With optB86b-vdW, we obtain for PdBr2F (space group Immm, no. 71) a formation energy of -0.6 eV per atom.
Calculations on CaIn2Te4 (space group Cccm, no. 66) with r2SCAN+rVV10 yield a density-of-states mass of the electrons of 0.40 mₑ, an electron mass in the lightest direction of 0.21 mₑ, an electron mass in the heaviest direction of 0.49 mₑ, an electrons' distance to the next band at their edge of 1.01 eV, a density-of-states mass of the holes of 0.89 mₑ and a hole mass in the lightest direction of 0.36 mₑ.
With r2SCAN+rVV10, we obtain for Hf2Ta3Re (space group R-3m) a net magnetic moment of 0.0 μB per atom.
With r2SCAN meta-GGA, we obtain for pyrochlore Y2Ge2O7 (space group Fd-3m, no. 227) a density-of-states mass of the electrons of 0.34 mₑ, an electron mass in the lightest direction of 0.35 mₑ, an electron mass in the heaviest direction of 0.35 mₑ, an electrons' distance to the next band at their edge of 1.54 eV, a density-of-states mass of the holes of 11.00 mₑ and a hole mass in the lightest direction of 2.58 mₑ.
With vdW-DF-cx, we obtain for TaNbS2Cl2 (space group Pm) a volume of 19 Å³ per atom.
Calculations on YAlSi (space group P-6m2, no. 187) with r2SCAN+rVV10 yield a density of 4.00 g/cm³, an energy above competing phases of 11 meV/atom, a cohesive energy of 4.98 eV/atom and a states at Fermi level of 0.12 per eV per atom.
Calculations on YPaIr2Ge4 (space group Immm, no. 71) with r2SCAN, from the Fermi surface yield a mean plasma frequency of 2.22 eV.
Calculations on Mg2Al2Se5 (space group P-3m1, no. 164) with optB86b-vdW yield a net magnetic moment of 0.0 μB per atom.